| Formula | Space group | Case | Theory | Remark | Result |
|---|---|---|---|---|---|
| cassiterite (SnO₂) | - | Sb_Sn-Va_Sn, charge -2, spin 1/2, about C1 symmetry | DD-PBE0 on HSE06 geometries | not fully relaxed | net spin on all the O atoms 1.01 electrons; net spin on all the Sb atoms 0.00 electrons; net spin on all the Sn atoms -0.01 electrons |
| (100) surface of aluminum, initially bare, with 12.6 fluorine atoms added per square nanometer | - | recoil ejection of AlF from the surface, kick along the outward normal to the group AlF as a whole with ligands that it shared with its neighbours, which has 5 Al-F, 2 Al-Al and 1 F-Al bonds to the surface and whose Al lies 1.16 Å below the highest atom, 1.27 nm² cell at 0 K | r2SCAN | - | mean length of its Al-F bonds to the surface (before the kick) 1.82 Å; mean length of its Al-Al bonds to the surface (before the kick) 2.82 Å; length of its F-Al bond to the surface (before the kick) 1.91 Å; Al-F bond length within the group (before the kick) 1.82 Å; total Bader charge of the group (before the kick) 1.65 e; Bader charge of the kicked Al (before the kick) 2.56 e |
| hydroxylated alpha-phase Al₂O₃ (0001) with 15.3 × 10¹⁴ bridging OH groups per cm² | - | O atom (in C4H10AlO4; bonded to O and C) of the adsorbed product of the step O-AlMe(OiPr)* + O3 → O-AlMe(OCMe2-OOOH)* (earlier: AlMe2(OiPr) monomer binds at O-H and loses Me as CH4), coverage 0.73 per nm² | r2SCAN ΔSCF on r2SCAN+rVV10 geometries | its lab check passed, but had no case like this; the product may have lower forms | initial-state part of the O 1s shift (relative to the substrate's own line) 3.00 eV |
| the reaction HF* + O* → OH* + F* on Al/Cu-terminated θ-CuAl2(101) | - | - | harmonic transition-state theory on RPBE//rev-vdW-DF2 | - | log10 of the forward rate constant in s⁻¹ (200 °C, per site at unit coverages) 10.4; log10 of the forward rate constant in s⁻¹ (300 °C, per site at unit coverages) 10.6; log10 of the forward rate constant in s⁻¹ (400 °C, per site at unit coverages) 10.7; log10 of the backward rate constant in s⁻¹ (300 °C, per site at unit coverages) 1.5 |
| gaseous TiCl2(OMe)2 | - | name: dichlorodimethoxotitanium | CCSD(T)//ωB97X-D3(BJ) | not checked against measurements | vertical ionization energy 10.80 eV; adiabatic ionization energy 10.12 eV; vertical electron affinity 0.70 eV; adiabatic electron affinity 1.47 eV |
| α-quartz SiO2(10-10) with 7.6 vicinal silanols per nm², after adsorbing 4.6 HCl per nm² | - | 1.31 nm² cell | RPBE//r2SCAN+rVV10 | - | shift of the vacuum level from the unmodified surface (against the potential deep in the slab) 0.35 eV |
| ZB InP | - | Cu_In, net spin 2 μB at charge 0 and 1 μB at charge -1 | r2SCAN + one-dimensional multiphonon theory with HSE06 coupling | from an extrapolated curve; such values missed their lab check badly, and real capture can be far faster | direct multiphonon capture cross-section at 300 K (hole capture at charge -1) 1.7e-14 cm² |
| (Sr, W)-codoped t-ZrO₂ (P42/nmc) with dopants on 6.25% and 6.25% of cation sites, respectively | - | stress-free, one quasi-random Zr28Sr2W2O64 cell | r2SCAN | not checked against measurements | shortest edge of the pseudocubic cell 5.125 Å; middle edge of the pseudocubic cell 5.129 Å; longest edge of the pseudocubic cell 5.296 Å |
| shorted capacitor of wurtzite Al0.67Sc0.33N (0001) on Mo(110) and under Ti-ended TiN(111) | - | 8 cation planes thick, ordered alloy with zigzag chains of the rarer cation, bcc Mo and rock-salt TiN strained to fit the film, abrupt single-domain model, at the bottom electrode | PBEsol on r2SCAN+rVV10 geometries | the same calculation in r2SCAN+rVV10 missed its lab check; the top electrode is strained by up to 5.6%; includes any change in the interface's bonding | change in the electron barrier on polarization switching (pointing away from the electrode minus toward it) -0.31 eV |
| m-Hf₀.₅Zr₀.₅O₂ (010) slab in vacuum (P21/c, 6 cation layers) | - | Hf and Zr in alternate planes, at +3% biaxial strain, bare | PBEsol on r2SCAN+rVV10 geometries | not checked against measurements | magnitude of the difference between its faces' vacuum levels 0.01 eV |
| monoclinic HfO2 | P21/c | Mg on Hf's site next to W on Hf's site, charge -1, spin 1/2, about C1 symmetry, nucleus: Hf with 7 O at 2.04 to 2.24 Å, 3.48 Å from the atom with the most spin | PBEsol on HSE06 geometries | - | net spin on the atom (in its Voronoi cell) 0.004 electrons |
| SiH₃Cl* → SiH₃* + Cl* on tetragonal WSi₂(112), Si-terminated, 9.6 CO nm⁻² precoverage | - | 1.24 nm² cell | harmonic transition-state theory on rev-vdW-DF2 | this method missed its lab check on clean surfaces' barriers; the surface itself rearranges; the layer rearranges into a lower form than its reference; an adsorbed state may be short-lived; the layer has a lower arrangement that the search missed; counts from the reactant's rearranged layer; the top may be too high, as its layer is in a higher form than the reactant's; the search may have missed a lower arrangement of the layer; may include a further rebuilding of the surface; the layer is metastable | log10 of the forward rate constant in s⁻¹ (200 °C) -3.0; log10 of the forward rate constant in s⁻¹ (300 °C) -0.5; log10 of the forward rate constant in s⁻¹ (400 °C) 1.3 |
| rhombohedral Bi2Te3 | R-3m | Ge on Te's site, on the 6c site with 3 Bi + 2 Te neighbours at a mean 3.36 Å | HSE06 | a further charge may be stable; this method missed its lab check | highest stable charge 4 e; lowest stable charge -2 e |
| the gas-phase abstraction Cu(P(CH3)3)(acac) + H → Cu(P(CH2)(CH3)2)(acac) + H2 | - | acac: acetylacetonate | transition-state theory with Eckart tunneling on PW6B95-D3(BJ)//ωB97X-D3(BJ) | not checked against measurements | log10 of the rate constant in cm³ molecule⁻¹ s⁻¹ (100 °C, high-pressure limit) -13.7; log10 of the rate constant in cm³ molecule⁻¹ s⁻¹ (200 °C, high-pressure limit) -13.1; log10 of the rate constant in cm³ molecule⁻¹ s⁻¹ (300 °C, high-pressure limit) -12.7; log10 of the rate constant in cm³ molecule⁻¹ s⁻¹ (400 °C, high-pressure limit) -12.3 |
| solid Fe(C12H12) (C12H12 has SMILES c1c[cH-]c(CCc2ccc[cH-]2)c1) | - | molecular crystal, space group Pbca, 8 formula units per primitive cell | PBE0-D4//rev-vdW-DF2 | the same calculation in rev-vdW-DF2 missed its lab check on differences between like compounds | static sublimation energy (no vibrations) 82.9 kJ/mol; sublimation enthalpy at 298 K (estimated as the static energy minus 2RT) 77.9 kJ/mol; D4 dispersion part of the static sublimation energy 86.2 kJ/mol |
| polar orthorhombic (Pca21) ZrO2 with Y on 3.12% of the cation sites and Cl on 1.56% of the anion sites | - | stress-free, one quasi-random Zr31YO63Cl cell, uniform polarization reversal through the tetragonal structure | r2SCAN+rVV10 | this method missed its lab check; real films switch at far lower fields | intrinsic coercive field from the path's steepest slope (forward) 11.5 MV/cm; intrinsic coercive field from the path's steepest slope (backward) 10.8 MV/cm |